First-principles data

DFT (r2SCAN) gives BaCu2GeSe2S2 (space group Ama2) a V/N of 23.8 Å3/atom.
r2SCAN+U gives RuNi₂₃O₂₄ (space group C2/m) a theoretical bandgap energy of 1.23 eV.
DFT (r2SCAN) predicts that the (211) surface of Nb3Re (space group Fm-3m) has an E_vac − EF of 3.83 eV.
hybrid DFT (HSE06) predicts that La3YO6 (space group R-3) has a V/N of 17.4 Å3/atom.
HSE06+D3 predicts that Pb₄O₃Br₂ (space group Pbam) has a formation energy per atom of -1.03 eV/atom.
DFT (r2SCAN) predicts that the (01-12) ReAuN₂ surface (space group R-3m) has a γ_surf of 0.52 J m-2.
r2SCAN+U gives Zn2V3O8 (space group R-3m) a V/N of 10.8 Å3/atom.
DFT (r2SCAN) predicts that Ta₁₀O₁₁ (space group P4/mmm) has a theoretical bandgap energy of 0.00 eV.
r2SCAN+rVV10 gives ordered Ga₀.₅Al₀.₅BO₃ (space group R-3) a formation energy per atom of -2.71 eV/atom.
DFT (r2SCAN) predicts that WKO₃F (space group P2₁/m) has a theoretical smallest direct band-gap energy Eg,dir of 4.34 eV.
DFT (r2SCAN) predicts that cubic BAs (space group F-43m) has a formation energy per atom of -0.10 eV/atom.
hybrid DFT (HSE06) predicts that Sn₃Al₆ScY₃Ca₃O₂₄ (space group R-3c) has a theoretical smallest direct band-gap energy Eg,dir of 4.94 eV and a theoretical band gap with SOC of 4.94 eV.
DFT (r2SCAN) gives the (110) surface of Ta3WSi2 (space group Fmm2) an E_vac − EF of 4.02 eV.
r2SCAN+U gives Ni4GeO6 (space group Pmma) a maximum local magnetic moment of 1.69 μ_B, a volume magnetization μ0M of 0.00 T and an energy of the lowest non-ferromagnetic order relative to the ferromagnetic state of -75 meV per magnetic atom.
r2SCAN+U gives Mg11Ni24SnO36 (space group Cmmm) an incompressibility of 191 GPa.
DFT (r2SCAN) gives SnRu₂Dy₂ (space group C2/c) an elastic shear modulus of 41 GPa and an elastic modulus of 108 GPa.